Computed values

Q: What does r2SCAN with spin–orbit coupling give for tetragonal Pt4Ti2ZrSb4 (space group I-42m, #121) (remark: The undoped crystal's own electrons and holes change the coefficient by 10 μV/K or more up to 10¹⁹ per cm³ at 900 K, and the second set's often at heavier doping and lower temperature too. Those values hang on the gap, and on giving electrons and holes the same relaxation time. HSE06 gives these bands a gap of 1.40 eV)?
A: The undoped carriers of each sign (600 K) is 2.4e+16 per cm³ and the undoped carriers of each sign (900 K) is 1.2e+18 per cm³.

Task: estimate the r2SCAN with spin–orbit coupling result for In5As3S3 (space group Pmm2) (remark: The undoped crystal's own electrons and holes change the coefficient by 10 μV/K or more up to 10¹⁸ per cm³ at 900 K, and the second set's often at heavier doping and lower temperature too. Those values hang on the gap, and on giving electrons and holes the same relaxation time. r2SCAN usually makes a gap too narrow. HSE06 gives these bands a gap of 0.98 eV).
Answer: undoped carriers of each sign (600 K) 2e+16 per cm³ and undoped carriers of each sign (900 K) 3.4e+17 per cm³

Q: What does r2SCAN with spin–orbit coupling give for AgNbO3 (space group Cmcm) (remark: The undoped crystal's own electrons and holes change the coefficient by 10 μV/K or more up to 10¹⁸ per cm³ at 900 K, and the second set's often at heavier doping and lower temperature too. Those values hang on the gap, and on giving electrons and holes the same relaxation time. r2SCAN usually makes a gap too narrow. HSE06 gives these bands a gap of 2.36 eV)?
A: The undoped carriers of each sign (900 K) is 9.9e+16 per cm³.

Task: estimate the r2SCAN with spin–orbit coupling result for orthorhombic Cu2SrGeSe4 (space group Ama2, #40) (remark: The undoped crystal's own electrons and holes change the coefficient by 10 μV/K or more up to 10¹⁹ per cm³ at 900 K, and the second set's often at heavier doping and lower temperature too. Those values hang on the gap, and on giving electrons and holes the same relaxation time. r2SCAN usually makes a gap too narrow. HSE06 gives these bands a gap of 1.70 eV).
Answer: undoped carriers of each sign (600 K) 1.7e+16 per cm³ and undoped carriers of each sign (900 K) 6.9e+17 per cm³

Q: What does r2SCAN with spin–orbit coupling give for orthorhombic ZnSb (space group Pbca, #61) (remark: The undoped crystal's own electrons and holes change the coefficient by 10 μV/K or more up to 10¹⁹ per cm³ at 600 K and up to 10¹⁹ at 900 K, and the second set's often at heavier doping and lower temperature too. Those values, of which some even have their sign reversed, hang on the gap, and on giving electrons and holes the same relaxation time. r2SCAN usually makes a gap too narrow. HSE06 gives these bands a gap of 0.57 eV)?
A: The undoped carriers of each sign (300 K) is 1.3e+16 per cm³, the undoped carriers of each sign (600 K) is 1.1e+18 per cm³ and the undoped carriers of each sign (900 K) is 6.9e+18 per cm³.

Task: estimate the HSE06 with spin–orbit coupling result for Ba3CaBi2O9 (space group P-3m1).
Answer: undoped carriers of each sign (900 K) 3e+16 per cm³

Task: estimate the r2SCAN with spin–orbit coupling result for In2GeTe4 (space group I-4) (remark: The undoped crystal's own electrons and holes change the coefficient by 10 μV/K or more up to 10¹⁸ per cm³ at 600 K and up to 10¹⁹ at 900 K, and the second set's often at heavier doping and lower temperature too. Those values, of which some even have their sign reversed, hang on the gap, and on giving electrons and holes the same relaxation time. r2SCAN usually makes a gap too narrow. HSE06 gives these bands a gap of 0.99 eV).
Answer: undoped carriers of each sign (600 K) 1.9e+17 per cm³ and undoped carriers of each sign (900 K) 4.1e+18 per cm³

Q: What does r2SCAN with spin–orbit coupling give for GeAs4Te7 (space group P-3m1) (remark: The undoped crystal's own electrons and holes change the coefficient by 10 μV/K or more up to 10¹⁸ per cm³ at 300 K, up to 10¹⁹ at 600 K and up to 10²⁰ at 900 K, and the second set's often at heavier doping and lower temperature too. Those values hang on the gap, and on giving electrons and holes the same relaxation time. r2SCAN usually makes a gap too narrow)?
A: The undoped carriers of each sign (300 K) is 4.3e+17 per cm³, the undoped carriers of each sign (600 K) is 8.5e+18 per cm³ and the undoped carriers of each sign (900 K) is 3.8e+19 per cm³.

Q: What does r2SCAN with spin–orbit coupling give for orthorhombic In2Te3 (space group Imm2, #44) (remark: The undoped crystal's own electrons and holes change the coefficient by 10 μV/K or more up to 10¹⁸ per cm³ at 600 K and up to 10¹⁹ at 900 K, and the second set's often at heavier doping and lower temperature too. Those values, of which some even have their sign reversed, hang on the gap, and on giving electrons and holes the same relaxation time. r2SCAN usually makes a gap too narrow. HSE06 gives these bands a gap of 0.86 eV)?
A: The undoped carriers of each sign (300 K) is 1.1e+14 per cm³, the undoped carriers of each sign (600 K) is 9.4e+16 per cm³ and the undoped carriers of each sign (900 K) is 1.5e+18 per cm³.

Q: What does r2SCAN with spin–orbit coupling give for tetragonal Bi3O2Se3 (space group I4/mmm, #139) (remark: The undoped crystal's own electrons and holes change the coefficient by 10 μV/K or more up to 10¹⁹ per cm³ at 300 K, up to 10²⁰ at 600 K and up to 10²⁰ at 900 K, and the second set's often at heavier doping and lower temperature too. Those values, of which some even have their sign reversed, hang on the gap, and on giving electrons and holes the same relaxation time. r2SCAN usually makes a gap too narrow. HSE06 gives these bands a gap of 0.38 eV)?
A: The undoped carriers of each sign (300 K) is 2.1e+18 per cm³, the undoped carriers of each sign (600 K) is 1.9e+19 per cm³ and the undoped carriers of each sign (900 K) is 5.1e+19 per cm³.

Q: What does HSE06 with spin–orbit coupling give for tetragonal MgCu2GeTe4 (space group I-42m, #121)?
A: The undoped carriers of each sign (600 K) is 3.7e+16 per cm³ and the undoped carriers of each sign (900 K) is 8e+17 per cm³.

Q: What does HSE06 with spin–orbit coupling give for rhombohedral In2CaP2 (space group R-3m, #166)?
A: The undoped carriers of each sign (600 K) is 4.8e+14 per cm³ and the undoped carriers of each sign (900 K) is 3.9e+16 per cm³.

Q: What does r2SCAN with spin–orbit coupling give for BaCa2As2 (space group P-3m1)?
A: The undoped carriers of each sign (900 K) is 1e+16 per cm³.

Q: What does HSE06 with spin–orbit coupling give for rhombohedral SnAu4P10 (space group R3m, #160)?
A: The undoped carriers of each sign (300 K) is 3.2e+19 per cm³, the undoped carriers of each sign (600 K) is 3.8e+19 per cm³ and the undoped carriers of each sign (900 K) is 4.8e+19 per cm³.

Q: What does r2SCAN with spin–orbit coupling give for monoclinic OsSc3C4 (space group C2/m, #12) (remark: The undoped crystal's own electrons and holes change the coefficient by 10 μV/K or more up to 10²¹ per cm³ at 300 K, up to 10²¹ at 600 K and up to 10²¹ at 900 K, and the second set's often at heavier doping and lower temperature too. Those values hang on the overlap, and on giving electrons and holes the same relaxation time. r2SCAN can close a real gap. HSE06 gives these bands no gap)?
A: The undoped carriers of each sign (300 K) is 1.3e+21 per cm³, the undoped carriers of each sign (600 K) is 1.4e+21 per cm³ and the undoped carriers of each sign (900 K) is 1.6e+21 per cm³.

Q: What does r2SCAN with spin–orbit coupling give for tetragonal TaSiAs (space group P4/nmm, #129) (remark: The undoped crystal's own electrons and holes change the coefficient by 10 μV/K or more up to 10²¹ per cm³ at 300 K, up to 10²¹ at 600 K and up to 10²¹ at 900 K, and the second set's often at heavier doping and lower temperature too. Those values hang on the overlap, and on giving electrons and holes the same relaxation time. r2SCAN can close a real gap. HSE06 gives these bands no gap)?
A: The undoped carriers of each sign (300 K) is 6e+20 per cm³, the undoped carriers of each sign (600 K) is 7.7e+20 per cm³ and the undoped carriers of each sign (900 K) is 9.8e+20 per cm³.